{"compound": "H-terminated Si(001)-(2×1) under +3.0% biaxial strain", "system": "reaction Si2H6(g) + H* → SiH3* + SiH4(g) (exchange with a surface group; the molecule's Si atom gives one of its own H atoms to the leaving group, and takes the surface's) at a surface Si atom, surface cell area 2.51 nm²", "method": "r2SCAN+rVV10", "remark": "not checked against measurements", "pre-reaction adsorption energy, negative when bound [eV]": -0.37, "energy of the separated products relative to the separated reactants [eV]": -0.29, "energy change from separated reactants to products still adsorbed on the surface [eV]": -0.51, "desorption energy of the gaseous product [eV]": 0.22}
{"compound": "amorphous SiO2 with 4.1 OH per nm²", "system": "etch step (*O)2Si(OH)2 + H2O(g) → (*O)Si(OH)3 + *OH (H2O breaking the Si-O back bond; once the site has reacted with 1 H2O), at the Si that starts bonded to O at 1.61, O at 1.63, O at 1.63 and O at 1.63 Å, whose 1.63 Å bond breaks, 1.45 nm² cell", "method": "HSE06-D3(BJ)//r2SCAN+rVV10 with a CCSD(T) cluster correction", "remark": "not checked against measurements; one patch of a glass that a learned potential made; one site of one small amorphous model; the surface is metastable, as it has a lower form", "initial-state adsorption energy E_ad (negative for binding) [eV]": -0.71, "product energy relative to the separated reactants [eV]": -0.14}